DFT results

We ran DFT-PBE on Ir₅NiPd₂Si₈ [Cm, #8] (remark: doubtful: it includes the strain energy of another functional's geometry) and found that its alloy formation enthalpy from the Pm parent compounds PdNi₃Si₄ and PdIr₃Si₄ is -20.28 meV per atom.